First-principles data

Crystal, Space group, Theory, Result
CoCr2Rh9, P4/mmm, r2SCAN meta-GGA, ⟨V_Bader⟩(Cr) 9.6 Å³; ⟨V_Bader⟩(Co) 10.2 Å³; ⟨V_Bader⟩(Rh) 14.7 Å³
CsIn2PuBr6, P1, r²SCAN+U, magnitude of the Pu spin magnetic moment with spin-orbit coupling 4.65 μB; total spin magnetic moment with spin-orbit coupling 4.86 μB per formula unit
PRu2Sn, Pmmn, r2SCAN meta-GGA, Ru 4d orbital occupancy per atom 7.4; mean energy of the filled ruthenium 4d states measured from the Fermi level -2.69 eV; Sn 5s orbital occupancy per atom 1.4; mean energy of the filled tin 5s states measured from the Fermi level -7.76 eV; Sn 5p orbital occupancy per atom 2.5; mean energy of the filled tin 5p states measured from the Fermi level -3.38 eV
Au2Ga2Y, I4/mmm, r2SCAN meta-GGA, interband imaginary permittivity ε″ at 0.5 eV 45; interband imaginary permittivity ε″ at 0.75 eV 30; interband imaginary permittivity ε″ at 1 eV 26; interband imaginary permittivity ε″ at 1.25 eV 23; interband imaginary permittivity ε″ at 1.5 eV 18; interband imaginary permittivity ε″ at 2 eV 11
CGe3Mo5, P6_3/mcm, r2SCAN meta-GGA, reflectance at 450 nm 47 %; reflectance at 550 nm 50 %; reflectance at 633 nm 55 %; reflectance at 650 nm 56 %
Rb3Am(PO4)2, P-3m1, r2SCAN meta-GGA, effective mass of electrons 47.00 m₀
CaCuGe2Ir, I-4m2, r2SCAN meta-GGA, "unscreened plasma energy of the conduction electrons 5.00 eV; minimum principal-axis bare plasma energy ħω_p,min 4.90 eV; lowest volume plasmon energy E_p 16.14 eV; plasmonic quality factor −ε_1/ε_2 at 633 nm 0.80; fraction of incident sunlight absorbed by an opaque specimen 41 %; VLT (10 nm film) 54 %"
Al2Ba2Sb4Sr, C2/m, r²SCAN+rVV10, mean atomic volume 33.4 Å3/atom